- non-crystalline InGaZnO4 formed by cooling at 3 kelvin per picosecond, O atom (of those within 4 Å) whose 1s level changes most at interstitial H (charge -1): HSE06 ΔSCF on r2SCAN geometries (remark: not checked against measurements; a learned potential made the glass; most sites include a lasting rearrangement of the glass; most sites probably have a lower form) scatter (1σ) of the core-level O 1s binding-energy shift (over 28 sites) 0.42 eV